DFT results

MACE-MPA-0 (machine-learned potential) gives monoclinic HfGeSi4N8 in No. 6 a VRH shear modulus G of 65.33 GPa, a VRH Young's modulus of 176.0 GPa, a maximum phonon frequency at Γ (simulation cell) of 955.4 cm-1, a Hill-averaged Poisson ratio of 0.347, a longitudinal wave speed c_L in a polycrystal of 7.666 km s⁻¹ and a v_t (polycrystal) of 3.711 km s⁻¹.
In the lab, undoped Al2O3 (θ, C2/m) shows a band gap of 7.4 eV. PBE gives a neutral O vacancy (site 1 of 3) in θ-Al2O3 in C2/m (30-atom cell) a calculated widest DOS gap near the Fermi level E_F of 3.355 eV and a calculated E_LUMO − E_HOMO of 3.355 eV.
PBE gives hcp Ni(0001) in No. 194 (8.2 Å slab) an electronic DOS in a window of about ±0.2 eV centered on the Fermi energy of 2.082 states/eV per atom, a degree of spin polarisation around E_F of -83.47 % and a maximum local spin moment of 0.654 Bohr magnetons.
PBEsol gives t-ZrO2(100) (8.9 Å slab) an ionisation energy of 5.14 eV.